First-principles data

1. amorphous SiO2 surface bearing 4.1 OH groups per nm², reaction [C4H9O3P]H* + HfI4 → [C4H9O3P]HfI3* + HI at a full inhibitor layer of butylphosphonic acid (bound by BuPO3H2 + OH* → PC4H10O3* + H2O; 3.4 per nm²), 1.45 nm² cell, gas at 10 Pa: transition-state theory on rev-vdW-DF2//r2SCAN+rVV10 (remark: not checked against measurements; one patch of a glass that a learned potential made; the slab has a lower form; with estimated vibrations) Arrhenius activation energy at 250 °C, relative to the adsorbed state 0.14 eV, log10 of the first-order rate constant for reaction of the adsorbed species, in s⁻¹, at 250 °C 11.7, log10 of the reactive uptake coefficient at 250 °C 0.0
2. Ge(100)-(2×1) with H-Ge-Ge-H surface dimers (one H per dimer atom), reaction Ge-H* + SiH3Me → Ge-SiH2Me* + H2 (SiH3Me = methylsilane), 1.28 nm² cell, gas at 10 Pa: transition-state theory on ωB97M-V//r2SCAN+rVV10 (remark: r2SCAN+rVV10 missed its lab check on sticking probabilities; other bonds change too) Arrhenius activation energy at 250 °C, relative to the adsorbed state 2.11 eV, log10 of the first-order rate constant for reaction of the adsorbed species, in s⁻¹, at 250 °C -8.6, log10(k_rev/s⁻¹) at 250 °C -11.1, log10 of the reactive uptake coefficient at 250 °C -21.3
3. clean tungsten (110) surface, reaction MoF6 → MoF4* + F* + F* (in which further bonds part too), 1.13 nm² cell, gas at 10 Pa: transition-state theory on optB88-vdW//r2SCAN+rVV10 (remark: r2SCAN+rVV10 missed its lab check on sticking probabilities; a higher saddle may lie on the way; a structure isn't fully relaxed; its electronic state is in doubt; other bonds change too; the saddle may be that of another motion; with estimated vibrations) Arrhenius activation energy at 250 °C, relative to the adsorbed state 0.08 eV, log10 of the first-order rate constant for reaction of the adsorbed species, in s⁻¹, at 250 °C 11.8, log10(k_rev/s⁻¹) at 250 °C -10.0, log10 of the reactive uptake coefficient at 250 °C 0.0
4. amorphous HfO2 surface bearing 6.7 OH groups per nm², reaction HfCl4 → HfCl3* + Cl* at a full inhibitor layer of (dimethylamino)trimethylsilane (bound by SiMe3(NMe2) + H* → SiC3H9* + C2H7N; 2.5 per nm²), 1.19 nm² cell, gas at 10 Pa: transition-state theory on rev-vdW-DF2//r2SCAN+rVV10 (remark: not checked against measurements; a higher saddle may lie on the way; from a constrained structure, not a true saddle; one patch of a glass that a learned potential made; with estimated vibrations) Arrhenius activation energy at 250 °C, relative to the adsorbed state 0.42 eV, log10 of the first-order rate constant for reaction of the adsorbed species, in s⁻¹, at 250 °C 9.4, log10(k_rev/s⁻¹) at 250 °C 8.5, log10 of the forward turnover frequency in s⁻¹ at 250 °C, neglecting the reverse reaction 2.2
5. clean molybdenum (110) surface, reaction Mo(CO)6 → Mo(CO)5* + CO* at a full inhibitor layer of butanoic acid (bound by nPrCOOH → C4H7O* + O* + ½ H2; 3.9 per nm²), less one molecule per cell,, 1.54 nm² cell, gas at 10 Pa: transition-state theory on optB88-vdW//r2SCAN+rVV10 (remark: not checked against measurements; a higher saddle may lie on the way; from a constrained structure, not a true saddle; with estimated vibrations) Arrhenius activation energy at 250 °C, relative to the adsorbed state 0.25 eV, log10 of the first-order rate constant for reaction of the adsorbed species, in s⁻¹, at 250 °C 10.6, log10(k_rev/s⁻¹) at 250 °C 6.4, log10 of the forward turnover frequency in s⁻¹ at 250 °C, neglecting the reverse reaction 2.2
6. bare Cu(111), reaction Ru(EtCp)2 → C14H17Ru* + H* (by C-H scission; Ru(EtCp)2 = bis(ethylcyclopentadienyl)ruthenium) at a full inhibitor layer of methanesulfonic acid (bound by MeSO3H → CH3SO3* + ½ H2; 5.4 per nm²), less one molecule per cell,, 1.48 nm² cell, gas at 10 Pa: transition-state theory on optB88-vdW//r2SCAN+rVV10 (remark: not checked against measurements; the inhibitors move aside, over an unknown barrier; the reference layer relaxed to a lower form; with estimated vibrations) Arrhenius activation energy at 250 °C, relative to the adsorbed state 1.72 eV, log10 of the first-order rate constant for reaction of the adsorbed species, in s⁻¹, at 250 °C -2.7, log10(k_rev/s⁻¹) at 250 °C 8.5, log10 of the reactive uptake coefficient at 250 °C -12.3
7. amorphous Al2O3 surface bearing 7.2 OH groups per nm², reaction O-H* + MoCl5 → O-MoCl4* + HCl at a full inhibitor layer of 1,2,4-triazole (bound by triazole + OH* → C2H2N3* + H2O; 2.7 per nm²), 1.11 nm² cell, gas at 10 Pa: transition-state theory on r2SCAN+rVV10 (remark: not checked against measurements; one patch of a glass that a learned potential made; the slab has a lower form; with estimated vibrations) Arrhenius activation energy at 400 °C, relative to the adsorbed state 1.29 eV, base-10 logarithm of the Arrhenius A factor for reaction from the adsorbed precursor state in s⁻¹ at 400 °C 13.2, log10 of the first-order rate constant for reaction of the adsorbed species, in s⁻¹, at 400 °C 3.5, log10(k_rev/s⁻¹) at 400 °C 8.5, log10 of the reactive uptake coefficient at 400 °C -1.6
8. clean ruthenium (0001) surface, reaction Ru(EtCp)2 → C14H17Ru* + H* (by C-H scission; Ru(EtCp)2 = bis(ethylcyclopentadienyl)ruthenium) at a full inhibitor layer of iodoethane (bound by EtI → C2H4* + I* + ½ H2; 2.5 per nm²), less one molecule per cell,, 1.57 nm² cell, gas at 10 Pa: transition-state theory on r2SCAN+rVV10 (remark: not checked against measurements; with estimated vibrations) Arrhenius activation energy at 250 °C, relative to the adsorbed state 0.22 eV, base-10 logarithm of the Arrhenius A factor for reaction from the adsorbed precursor state in s⁻¹ at 250 °C 13.1, log10 of the first-order rate constant for reaction of the adsorbed species, in s⁻¹, at 250 °C 11.0, log10(k_rev/s⁻¹) at 250 °C 5.8, log10 of the reactive uptake coefficient at 250 °C 0.0
9. a-Si3N4 with an areal density of 4.3 per nm² for NH2 and 4.3 per nm² for NH, reaction N-H* + Ru(cymene)(chd) → N-Ru(cymene)(chd·H)* (Ru(cymene)(chd) = (1,3-cyclohexadiene)(p-cymene)ruthenium) at a full inhibitor layer of acetic acid (bound by AcOH + NH2* → C2H3O2* + NH3; 4.3 per nm²), less one molecule per cell,, 1.16 nm² cell, gas at 10 Pa: transition-state theory on optB88-vdW//r2SCAN+rVV10 (remark: not checked against measurements; a spectator ligand has slipped on or left its metal; an unconfirmed saddle; its edge-sharing tetrahedra may be unusually reactive; one patch of a glass that a learned potential made; the slab has a lower form; with estimated vibrations) Arrhenius activation energy at 250 °C, relative to the adsorbed state 2.07 eV, log10 of the first-order rate constant for reaction of the adsorbed species, in s⁻¹, at 250 °C -5.7, log10(k_rev/s⁻¹) at 250 °C 5.6, log10 of the forward turnover frequency in s⁻¹ at 250 °C, neglecting the reverse reaction -8.9
10. bare TiN(100) surface, reaction [C4H9S]* + Ru(C6H6)(chd) → [C4H9S]Ru(C6H6)* + chd (Ru(C6H6)(chd) = (benzene)(1,3-cyclohexadiene)ruthenium) at a full inhibitor layer of butanethiol (bound by BuSH → C4H9S* + ½ H2; 5.6 per nm²), less one molecule per cell,, 1.78 nm² cell, gas at 10 Pa: transition-state theory on rev-vdW-DF2//r2SCAN+rVV10 (remark: not checked against measurements; a higher saddle may lie on the way; from a constrained structure, not a true saddle; the reference layer relaxed to a lower form; with estimated vibrations) Arrhenius activation energy at 250 °C, relative to the adsorbed state 4.34 eV, log10 of the first-order rate constant for reaction of the adsorbed species, in s⁻¹, at 250 °C -28.8, log10 of the reactive uptake coefficient at 250 °C -42.5
11. model native oxide of Cu: Cu2O(100), bridging OH coverage 5.6 per nm², reaction [C2H5O]* + MoCl5 → Cl* + [C2H5O]MoCl4 at a full inhibitor layer of ethanol (bound by EtOH + OH* → C2H5O* + H2O; 5.6 per nm²), 1.43 nm² cell, gas at 10 Pa: transition-state theory on HSE06-D3(BJ)//r2SCAN+rVV10 (remark: not checked against measurements; from a constrained structure, not a true saddle; its electronic state is in doubt; the adsorbed precursor is ionized, so this holds only at about one per cell; with estimated vibrations) Arrhenius activation energy at 400 °C, relative to the adsorbed state 0.53 eV, log10 of the first-order rate constant for reaction of the adsorbed species, in s⁻¹, at 400 °C 9.2
12. amorphous Ta2O5 surface bearing 4.7 OH groups per nm², reaction O-H* + Ru(PhEt)(Et-chd) → O-Ru(PhEt)(Et-chd·H)* (Ru(PhEt)(Et-chd) = (1-ethyl-1,4-cyclohexadiene)(ethylbenzene)ruthenium), 1.27 nm² cell, gas at 10 Pa: transition-state theory on optB88-vdW//r2SCAN+rVV10 (remark: r2SCAN+rVV10 missed its lab check on sticking probabilities; a lower path may exist; a structure isn't fully relaxed; one patch of a glass that a learned potential made; the slab has a lower form; with estimated vibrations) Arrhenius activation energy at 250 °C, relative to the adsorbed state 0.56 eV, log10 of the first-order rate constant for reaction of the adsorbed species, in s⁻¹, at 250 °C 6.3, log10 of the forward turnover frequency in s⁻¹ at 250 °C, neglecting the reverse reaction 4.1
13. Si(100)-(2×1) with H-Si-Si-H surface dimers (one H per dimer atom), reaction Si-H* + hexyne → Si-(hexyne·H)* (hexyne = 3-hexyne), 1.18 nm² cell, gas at 10 Pa: transition-state theory on rev-vdW-DF2//r2SCAN+rVV10 (remark: this method missed its lab check on sticking probabilities; a higher saddle may lie on the way; an unconfirmed saddle) Arrhenius activation energy at 250 °C, relative to the adsorbed state 1.02 eV, log10 of the first-order rate constant for reaction of the adsorbed species, in s⁻¹, at 250 °C 1.5, log10(k_rev/s⁻¹) at 250 °C -11.6, log10 of the reactive uptake coefficient at 250 °C -12.2
14. hydroxylated m-ZrO2(-111) with 4.5 bridging OH/nm², reaction C4H12NSi* + H2 → C4H13NSi + H* at a full inhibitor layer of bis(dimethylamino)dimethylsilane (bound by SiMe2(NMe2)2 + H* → SiC4H12N* + C2H7N; 2.3 per nm²), 1.33 nm² cell, gas at 10 Pa: transition-state theory on r2SCAN+rVV10 (remark: this method missed its lab check on layers' densities and losses; a higher saddle may lie on the way) Arrhenius activation energy at 250 °C, relative to the adsorbed state 1.83 eV, base-10 logarithm of the Arrhenius A factor for reaction from the adsorbed precursor state in s⁻¹ at 250 °C 11.5, log10 of the first-order rate constant for reaction of the adsorbed species, in s⁻¹, at 250 °C -6.2, log10 of the reactive uptake coefficient at 250 °C -20.3
15. amorphous TiO2 surface bearing 4.1 OH groups per nm², reaction O-H* + Ru(tmm)(CO)3 → O-Ru(CO)3(tmm·H)* (Ru(tmm)(CO)3 = tricarbonyl(trimethylenemethane)ruthenium) at a full inhibitor layer of aniline (bound by aniline + OH* → C6H6N* + H2O; 2.7 per nm²), less one molecule per cell,, 1.46 nm² cell, gas at 10 Pa: transition-state theory on r2SCAN+rVV10 (remark: not checked against measurements; an unconfirmed saddle; one patch of a glass that a learned potential made; with estimated vibrations) Arrhenius activation energy at 250 °C, relative to the adsorbed state 1.01 eV, base-10 logarithm of the Arrhenius A factor for reaction from the adsorbed precursor state in s⁻¹ at 250 °C 12.8, log10 of the first-order rate constant for reaction of the adsorbed species, in s⁻¹, at 250 °C 3.1, log10(k_rev/s⁻¹) at 250 °C 2.4, log10 of the forward turnover frequency in s⁻¹ at 250 °C, neglecting the reverse reaction -3.9
16. disordered RuO2 layer on Ru(0001), with 3.8 OH per nm² (a model of ruthenium's native oxide), reaction O-H* + Ru(tmm)(CO)3 → O-Ru(CO)3(tmm·H)* (Ru(tmm)(CO)3 = tricarbonyl(trimethylenemethane)ruthenium), 1.57 nm² cell, gas at 10 Pa: transition-state theory on r2SCAN+rVV10 (remark: this method missed its lab check on sticking probabilities; a lower path may exist; includes a change of the surface's moments; one patch of a glass that a learned potential made; the adsorbed molecule has a nearly broken bond) Arrhenius activation energy at 250 °C, relative to the adsorbed state 1.02 eV, base-10 logarithm of the Arrhenius A factor for reaction from the adsorbed precursor state in s⁻¹ at 250 °C 14.5, log10 of the first-order rate constant for reaction of the adsorbed species, in s⁻¹, at 250 °C 4.7, log10 of the forward turnover frequency in s⁻¹ at 250 °C, neglecting the reverse reaction -0.6